Rh<sub>4</sub>MoV<sub>3</sub> (Pmma) | DFT-r2SCAN | EFG V<sub>zz</sub> (Mo) -3.75 ×10²¹ V/m² | EFG asymmetry parameter η at the Mo site 0.21 | magnitude of C<sub>Q</sub>(Mo) 2.00 MHz | highest NQR transition frequency for Mo 0.593 MHz
YbCsBr<sub>3</sub> (Pm-3m) | r2SCAN+rVV10 | EFG V<sub>zz</sub> (Cs) 0.00 ×10²¹ V/m² | EFG V<sub>zz</sub> (Yb) 0.00 ×10²¹ V/m² | EFG V<sub>zz</sub> (Br) 7.45 ×10²¹ V/m² | EFG asymmetry parameter η at the Br site 0.00 | magnitude of C<sub>Q</sub>(Br) 55.6 MHz | highest NQR transition frequency for Br 27.8 MHz
YHfRh (Imma) | DFT-r2SCAN | EFG V<sub>zz</sub> (Rh) -6.57 ×10²¹ V/m² | EFG asymmetry parameter η at the Rh site 0.89
Ga<sub>3</sub>TiZr<sub>4</sub> (Pmm2) | DFT-r2SCAN | EFG V<sub>zz</sub> (Ti) -2.67 ×10²¹ V/m² | EFG asymmetry parameter η at the Ti site 0.63 | magnitude of C<sub>Q</sub>(Ti) 15.9 MHz | highest NQR transition frequency for Ti 3.27 MHz